Compound; Case; Functional; Remark; Result
amorphous SiO2 with 4.1 OH per nm²; "reaction O-H* + Ru(EtCp)2 → O-Ru(EtCp)* + EtCpH (Ru(EtCp)2 = bis(ethylcyclopentadienyl)ruthenium) at a full inhibitor layer of benzotriazole (bound by benzotriazole + OH* → C6H4N3* + H2O; 2.1 per nm²), less one molecule per cell,, 1.45 nm² cell, gas at 10 Pa"; transition-state theory on r2SCAN+rVV10; "not checked against measurements; one patch of a glass that a learned potential made; the reference layer relaxed to a lower form; the slab has a lower form; with estimated vibrations"; "Arrhenius activation energy for reaction from the adsorbed state (250 °C) 1.64 eV; lg(A/s⁻¹) for the forward reaction of the adsorbed reactant, T = 250 °C 13.7; log10(k/s⁻¹) from the adsorbed state at 250 °C -2.1; base-10 logarithm of the reverse rate coefficient in s⁻¹ at 250 °C 6.6; Arrhenius desorption energy E_des of the gaseous product, T = 250 °C 1.35 eV; log10 A (s⁻¹) for desorption of the gaseous product at 250 °C 15.1"
clean (0001) surface of ruthenium; "reaction IMe → C5H7N2* + H* (by C-H scission; IMe = 1,3-dimethylimidazol-2-ylidene), 1.01 nm² cell, gas at 10 Pa"; transition-state theory on optB88-vdW//r2SCAN+rVV10; r2SCAN+rVV10 missed its lab check on sticking probabilities; "Arrhenius activation energy for reaction from the adsorbed state (250 °C) 0.53 eV; log10(k/s⁻¹) from the adsorbed state at 250 °C 9.2; base-10 logarithm of the reverse rate coefficient in s⁻¹ at 250 °C 4.2; lg of the reactive collision probability at the surface at 250 °C 0.0"
β-Si3N4(0001) (surface coverage per nm²: 6.0 Cl, 6.0 NH); reaction Mo(CO)6 → Mo(CO)5* + CO, 1.50 nm² cell, gas at 10 Pa; transition-state theory on ωB97M-V//r2SCAN+rVV10; r2SCAN+rVV10 missed its lab check on sticking probabilities; "Arrhenius activation energy for reaction from the adsorbed state (250 °C) 1.44 eV; log10(k/s⁻¹) from the adsorbed state at 250 °C -0.4; base-10 logarithm of the reverse rate coefficient in s⁻¹ at 250 °C 7.7; lg of the reactive collision probability at the surface at 250 °C -13.9"
amorphous Al2O3 with 7.2 OH per nm²; "reaction O-[C2H6ClSi]* + MoO2Cl2 → O-MoO2Cl* + [C2H6ClSi]Cl at a full inhibitor layer of dichlorodimethylsilane (bound by SiMe2Cl2 + H* → SiC2H6Cl* + HCl; 3.6 per nm²), 1.11 nm² cell, gas at 10 Pa"; transition-state theory on optB88-vdW//r2SCAN+rVV10; "not checked against measurements; one patch of a glass that a learned potential made; the slab has a lower form; with estimated vibrations"; "Arrhenius activation energy for reaction from the adsorbed state (400 °C) 2.15 eV; log10(k/s⁻¹) from the adsorbed state at 400 °C -3.7; base-10 logarithm of the reverse rate coefficient in s⁻¹ at 400 °C 8.7; lg of the reactive collision probability at the surface at 400 °C -17.2"
bare Cu(111); "reaction [C6H6N]* + HfCp(NMe2)3 → NMe2* + [C6H6N]Hf(C5H5)(NMe2)2 (HfCp(NMe2)3 = (cyclopentadienyl)tris(dimethylamido)hafnium) at a full inhibitor layer of aniline (bound by aniline → C6H6N* + ½ H2; 5.4 per nm²), 1.48 nm² cell, gas at 10 Pa"; transition-state theory on optB88-vdW//r2SCAN+rVV10; "not checked against measurements; a surface atom is drawn up, over an unknown barrier; an inhibitor lifts off the surface, over an unknown barrier; from a constrained structure, not a true saddle; with estimated vibrations"; "Arrhenius activation energy for reaction from the adsorbed state (250 °C) 2.46 eV; log10(k/s⁻¹) from the adsorbed state at 250 °C -10.9; lg of the reactive collision probability at the surface at 250 °C -23.5"
amorphous HfO2 film surface with an areal OH density of 6.7/nm²; reaction WCl5 → WCl4* + Cl*, 1.19 nm² cell, gas at 10 Pa; transition-state theory on HSE06-D3(BJ)//r2SCAN+rVV10; "r2SCAN+rVV10 missed its lab check on sticking probabilities; a higher saddle may lie on the way; includes a rearrangement of the surface; one patch of a glass that a learned potential made; other bonds change too"; "Arrhenius activation energy for reaction from the adsorbed state (250 °C) 0.25 eV; log10(k/s⁻¹) from the adsorbed state at 250 °C 9.5; log10 of the site-normalised forward rate (s⁻¹) at 250 °C, reverse step neglected 4.1"
clean (110) surface of tungsten; "reaction Hf(OiPr)4 → C12H27HfO4* + H* (by C-H scission; Hf(OiPr)4 = tetraisopropoxohafnium) at a full inhibitor layer of bis(dimethylamino)dimethylsilane (bound by SiMe2(NMe2)2 → SiC4H12N* + C2H6N*; 1.3 per nm²), 1.48 nm² cell, gas at 10 Pa"; transition-state theory on optB88-vdW//r2SCAN+rVV10; "not checked against measurements; an unconfirmed saddle; the inhibitors move aside, over an unknown barrier; with estimated vibrations"; "Arrhenius activation energy for reaction from the adsorbed state (250 °C) 1.32 eV; log10(k/s⁻¹) from the adsorbed state at 250 °C -3.1; base-10 logarithm of the reverse rate coefficient in s⁻¹ at 250 °C 4.2; lg of the reactive collision probability at the surface at 250 °C -12.4"
clean (100)-oriented TiN surface; "reaction [C6H5S]* + Ru(EtCp)2 → EtCp* + [C6H5S]Ru(EtCp) (Ru(EtCp)2 = bis(ethylcyclopentadienyl)ruthenium) at a full inhibitor layer of benzenethiol (bound by PhSH → C6H5S* + ½ H2; 2.8 per nm²), less one molecule per cell,, 1.78 nm² cell, gas at 10 Pa"; transition-state theory on rev-vdW-DF2//r2SCAN+rVV10; "not checked against measurements; a lower path may exist; from a constrained structure, not a true saddle; its electronic state is in doubt; with estimated vibrations"; "Arrhenius activation energy for reaction from the adsorbed state (250 °C) 2.88 eV; log10(k/s⁻¹) from the adsorbed state at 250 °C -14.2"